First-principles data

Within r²SCAN+rVV10, one He atom in amorphous-phase CaMgSi2O6 (guest stationary in the most stable position of one cell, its centre 2.9 Å from the nearest atom of the empty glass, nearest guest–host pair He–O at 2.91 Å) (remark: a learned potential made the glass) is found to have a highest harmonic frequency from the guest-only partial Hessian of 140 1/cm and an ω_harm of the guest (2nd highest mode, fixed host) of 80 1/cm. Within r²SCAN+rVV10, one CH4 molecule in amorphous GeS2 (at one cell's lowest site, centred 3.28 Å from the nearest atom of the undisturbed glass, closest contact H to S 2.98 Å, at rest) (remark: a learned potential made the glass) is found to have a guest harm. vib. freq. (13th highest, glass fixed) of 140 1/cm, a guest harm. vib. freq. (14th highest, glass fixed) of 100 1/cm and a guest harm. vib. freq. (15th highest, glass fixed) of 90 1/cm. One Ar atom in amorphous-phase GeO2 (at one cell's bottleneck, in a ring of 8 Ge and 8 O atoms, centred 2.09 Å from the nearest atom of the undisturbed glass, closest contact Ar to O 2.60 Å, at the transition state) was studied in r²SCAN+rVV10 (remark: a learned potential made the glass), where its highest harmonic frequency from the guest-only partial Hessian equals 210 1/cm and its ω_harm of the guest (2nd highest mode, fixed host) equals 160 1/cm. Within r²SCAN+rVV10, one Ne atom in amorphous-phase TiSi2O6 (guest stationary in the most stable position of one cell, its centre 3.12 Å from the nearest atom of the empty glass, nearest guest–host pair Ne–O at 3.12 Å) (remark: a learned potential made the glass) is found to have a highest harmonic frequency from the guest-only partial Hessian of 60 1/cm and an ω_harm of the guest (2nd highest mode, fixed host) of 50 1/cm.